With BEEF-vdW, we obtain for a Fe dopant on a Rh site (Fe(Rh)) in Mg₂RhCoSb₂ (C2/c) (1 in 4) a density of states within about 0.4 eV of the Fermi level of 0.592 states/eV per atom, a spin polarisation near the Fermi level of -0.51 %, a net spin moment of the cell of 4.687 μB and a largest spin moment on one atom of 1.771 μB.

With DFT (r2SCAN), we obtain for In6AsSb5 (Amm2) a density of states within about 0.4 eV of the Fermi level of 0.313 states/eV per atom.

With hybrid DFT (HSE06), we obtain for Fe₃RuP₄ (C2) a density of states within about 0.4 eV of the Fermi level of 0.279 states/eV per atom, a shear modulus (Hill average) of 81.51 GPa, a Young's modulus (Hill average) of 216.4 GPa, a highest zone-centre vibration of the computed cell of 512.7 cm⁻¹, an energy of mixing from RuP and FeP in the Immm structure of 23.69 meV/atom and a Poisson's ratio (Hill average) of 0.327.

Calculations on a Cu dopant on a Ni site (Cu(Ni)) in TiRh₂Ni (P4/mmm) (1 in 8) with r²SCAN+rVV10 yield a density of states within about 0.4 eV of the Fermi level of 0.828 states/eV per atom.

Calculations on an I dopant on a Te site (I(Te)) (site 1 of 2) in Sc₄SiTe₃ (I4/mmm) (1 in 15) with hybrid DFT (HSE06) yield a density of states within about 0.4 eV of the Fermi level of 0.375 states/eV per atom.

Calculations on Sn substituting for Ge in Y5Ge3 (P63/mcm) (1 in 12) with hybrid DFT (HSE06) yield a density of states within about 0.4 eV of the Fermi level of 0.420 states/eV per atom.

Calculations on a Sc dopant on an Y site (Sc(Y)) in Y₃Fe₄Si₄ (I-42m) (1 in 9) with DFT (r2SCAN) yield a density of states within about 0.4 eV of the Fermi level of 0.808 states/eV per atom.

With DFT (PBEsol), we obtain for a neutral Sb monovacancy (V(Sb)) (next to 4 Ag and 2 Sn) in AgSn₄Sb₅ (I4/mmm) (50-atom cell) a density of states within about 0.4 eV of the Fermi level of 0.487 states/eV per atom.

With BEEF-vdW, we obtain for La₂Zn₄GaAl₃ (P-4m2) a density of states within about 0.4 eV of the Fermi level of 0.327 states/eV per atom.

Calculations on W6SeS3 (Amm2) with optB88-vdW yield a density of states within about 0.4 eV of the Fermi level of 0.732 states/eV per atom.

Calculations on a neutral Co interstitial in CoAl2 (P4/mmm) (24-atom cell) with DFT (PBEsol) yield a density of states within about 0.4 eV of the Fermi level of 0.452 states/eV per atom.

Calculations on Y3AlO (Pm-3m) with DFT (LDA) yield a density of states within about 0.4 eV of the Fermi level of 0.569 states/eV per atom.

Calculations on BaSrIrO4 (Cmcm) with DFT (PBEsol) yield a density of states within about 0.4 eV of the Fermi level of 0.455 states/eV per atom.

With DFT (r2SCAN), we obtain for a neutral P-on-Cu antisite (P(Cu)) in Zr₄CuP (P4/mcc) (24-atom cell) a density of states within about 0.4 eV of the Fermi level of 0.775 states/eV per atom.

Calculations on Y₄As₃Sb (Cmmm) with rMS-RPBEl yield a density of states within about 0.4 eV of the Fermi level of 0.122 states/eV per atom.

Calculations on a P dopant on a Se site (P(Se)) (3-fold site) in Chevrel-phase SrMo₆Se₈ (1 in 16) with r²SCAN+SOC yield a density of states within about 0.4 eV of the Fermi level of 0.390 states/eV per atom.

Calculations on a neutral Au vacancy in Ca3Mg2Au3 (P63/mcm) (32-atom cell) with r²SCAN+SOC yield a density of states within about 0.4 eV of the Fermi level of 0.506 states/eV per atom.

Calculations on V₂RhPt (Cmmm) with r²SCAN+SOC yield a density of states within about 0.4 eV of the Fermi level of 0.842 states/eV per atom.

With DFT (r2SCAN), we obtain for a N dopant on an O site (N(O)) in Ra₂LaMoO₆ (I4/mmm) (1 in 18) a density of states within about 0.4 eV of the Fermi level of 0.330 states/eV per atom.

With DFT (r2SCAN), we obtain for a Rh dopant on a Sc site (Rh(Sc)) in rock salt ScSe (Fm-3m) (1 in 16) a density of states within about 0.4 eV of the Fermi level of 0.572 states/eV per atom.

With HSEsol, we obtain for a neutral C monovacancy (V(C)) (9-fold site) in ZrCoC (P-62m) (27-atom cell) a density of states within about 0.4 eV of the Fermi level of 0.245 states/eV per atom, a spin polarisation near the Fermi level of 17.45 %, a net spin moment of the cell of 11.12 μB and a largest spin moment on one atom of 1.572 μB.

With DFT (PBEsol), we obtain for Sr3Al11 (C2/m) a density of states within about 0.4 eV of the Fermi level of 0.384 states/eV per atom.

With DFT (LDA), we obtain for a Pd dopant on a Ni site (Pd(Ni)) (site 1 of 5) in Cr₃Ni₁₂Zn (P4/mmm) (8.33% Pd) a density of states within about 0.4 eV of the Fermi level of 1.248 states/eV per atom, a spin polarisation near the Fermi level of 49.29 %, a net spin moment of the cell of 5.012 μB and a largest spin moment on one atom of 2.527 μB.

With DFT (PBEsol), we obtain for a N dopant on an O site (N(O)) (site 4 of 5) in Ta₂TiO₆ (C2/m) (4.17% N) a density of states within about 0.4 eV of the Fermi level of 0.464 states/eV per atom, a spin polarisation near the Fermi level of 5.22 %, a net spin moment of the cell of 1.307 μB and a largest spin moment on one atom of 0.556 μB.

With DFT (PBEsol), we obtain for Rh2Sn (Pnma) a density of states within about 0.4 eV of the Fermi level of 0.723 states/eV per atom.

With DFT (PBEsol), we obtain for a neutral Ag monovacancy (V(Ag)) in AuAgIn (I4mm) (27-atom cell) a density of states within about 0.4 eV of the Fermi level of 0.326 states/eV per atom.

With DFT (r2SCAN), we obtain for a Mg dopant on a Zn site (Mg(Zn)) (site 2 of 2) in Cu₁₃Zn₃ (P-6m2) (1 in 9) a density of states within about 0.4 eV of the Fermi level of 0.274 states/eV per atom.

With DFT (PBEsol), we obtain for a neutral Ca-on-Pt antisite (Ca(Pt)) in Ca₂PtNiN (P4/mmm) (30-atom cell) a density of states within about 0.4 eV of the Fermi level of 0.463 states/eV per atom.

With r²SCAN+SOC, we obtain for a F dopant on a C site (F(C)) in Ti₂AlC MAX phase (P6₃/mmc) (1 in 8) a density of states within about 0.4 eV of the Fermi level of 0.432 states/eV per atom.

With DFT (LDA), we obtain for Ti12RuSi23 (P2) a density of states within about 0.4 eV of the Fermi level of 0.438 states/eV per atom.

Calculations on Bi substituting for Ti in MoSi2-type Ti2Pd (I4/mmm) (10% Bi) with DFT (r2SCAN) yield a density of states within about 0.4 eV of the Fermi level of 0.750 states/eV per atom.

With DFT (r2SCAN), we obtain for PtInGa (F-43m) (remark: doubtful) a density of states within about 0.4 eV of the Fermi level of 0.332 states/eV per atom.